{"compound": "θ-Al2O3", "space_group": "C2/m, no. 12", "system": "interstitial Ni (Ni_{i}) diffusion, path: the lowest for long-range travel along one line, charge +2", "method": "PBEsol", "remark": "a rival form or path lies close; not checked against measurements", "migration volume (positive if pressure raises the barrier) [Å³]": 1.4}
{"compound": "In1 P1", "system": "interstitial Cr (Cr_{i}) diffusion, path: the lowest for long-range travel, charge +1", "method": "HSE06", "remark": "the same calculation in r2SCAN missed its lab check", "migration volume (positive if pressure raises the barrier) [Å³]": -0.7, "rate of change of the diffusion barrier with equibiaxial tensile strain in the (001) plane, lowest value over orientations [meV/%]": 3, "highest slope of migration energy vs. tensile biaxial strain in the (001) plane among hop orientations [meV/%]": 3, "minimum strain derivative of the migration barrier over orientations, uniaxial stress along [110] (tensile strain positive) [meV/%]": 1, "upper limit over orientations of the slope of hopping barrier versus tensile strain, uniaxial loading along [110] [meV/%]": 1}